Calculated properties

With DFT-r2SCAN, we obtain for a neutral vacancy on the S sublattice (next to 4 Mg) in MgCdS₂ in R3m, no. 160 (supercell of 32 atoms) an average outward displacement of the defect's nearest neighbors of -0.140 Å and a maximum atomic displacement in the host lattice of 0.255 Å. Calculations on a neutral Pd-on-Ag antisite defect in CaPd₂Ag₄ in I4/mmm, no. 139 (28-atom supercell, referenced to the pure elements) with DFT-HSE06 (remark: doubtful: it includes the strain energy of another functional's geometry) yield a formation energy of -0.48 eV. Calculations on FrRbSb₃ in Fmmm, no. 69 with DFT-r2SCAN yield an a-axis length of 9.607 Å, a b of 11.24 Å and a c of 17.85 Å. Calculations on an In-for-Al substitution in RuAl₂ in Fddd, no. 70 (substituted fraction x = 1/32) with vdW-DF3-opt2 (remark: doubtful: it includes the strain energy of another functional's geometry) yield a substitution energy E_sub of 1.65 eV. Calculations on an Ag-for-Cu substitution in Ca₂AuCu in P4/mmm, no. 123 (substituted fraction x = 1/8) with r²SCAN+SOC yield a N(E) within ~0.4 eV of EF of 0.589 states/eV per atom. Calculations on the (10-11) surface of FeNi6 in R-3 (8.2 Å film) with DFT-PBEsol yield a work function Φ of 4.65 eV. Calculations on a neutral vacancy on the Zr sublattice in a sheet of ZrTe₃ (Te-rich case, periodic cell with 32 atoms) with PET-MAD-S 1.6 (machine-learned potential) yield a formation energy of 1.14 eV. Calculations on InSbSSe₂ in P3m1, no. 156 with r²SCAN+D3(BJ) yield a volume of 25.3 Å3/atom. Calculations on the (11-20) surface of LaTlSeTe in R3m (11.2 Å film) with DFT-r2SCAN yield an electron affinity (EA) of 2.92 eV. With DFT-HSE06, we obtain for W₂SO₅ in P4mm, no. 99 a volume of 19.0 Å3/atom. Calculations on the (100) surface of SrCrNiP2 in I-4m2 (15.2 Å film) with MACE-MPA-0 (machine-learned potential) yield a surface formation energy of 1.29 J/m^2. Calculations on a Hf-for-Cu substitution in Cu₃Sn in P6₃/mmc, no. 194 (substituted fraction x = 1/18) with r²SCAN+SOC yield a N(E) within ~0.4 eV of EF of 0.275 states/eV per atom.